formula & space group & functional & result \\
\hline
Sr2LaScO5 & P212121, no. 19 & DFT (r2SCAN) & mass per unit volume 5.20 g/cm^3; signed distance to the hull of all other phases (positive above) 42 meV/atom; cohesive energy Ec 6.27 eV atom⁻¹ \\
InGaV2O6 & C2/m & r²SCAN+U & mass per unit volume 5.47 g/cm^3; signed distance to the hull of all other phases (positive above) 77 meV/atom \\